Calculated properties

When CoSb3Se3S5 (Cm) is calculated with LDA (remark: doubtful: it includes the strain energy of another functional's geometry), the heat of formation is -0.3 eV atom⁻¹.
When C10H7N3 (P-1) (biaxial ε_∥ = -1.2%, (010) plane) is calculated with HSE12s, the calculated lowest direct band-gap energy E_dir is 3.041 eV.
We ran PET-OMat-S (machine-learned potential) on Ru7Pt (Fmm2) and found that its V/N is 14 Å3/atom.
When CsCdCoH6 (P312) (at 6 GPa) is calculated with rSCAN, the average electron effective mass is 1.11 m₀.
When ScCo2Ga4 (R-3m) is calculated with r²SCAN, the calculated energy gap is 0.0 eV.
When CaPdO3 (P63mc) is calculated with HSE, the lattice constant a is 5.465 Å, the cell parameter along the c axis is 5.287 Å, the density is 4.723 g/cm^3 and the mean nearest-neighbour (NN) spacing is 2.030 Å.
We ran EAM (force field) on Ti5WCo4 (P4/mmm) (at 5 GPa) and found that its V/N is 14 Å3/atom.
We ran Stillinger-Weber (force field) on Hg3SSe2 (P3m1) (+2% uniaxial deformation along [0001]) and found that its V/N is 27 Å3/atom.